Calculated properties

trigonal ordered ZnS0.5Se0.5 (P3m1) by DFT (PBE) => lowest optical phonon at the zone centre (negative if imaginary) 59.33 cm⁻¹, mean electronic relative permittivity 6.485, long-wavelength refractive index (mean over directions) 2.547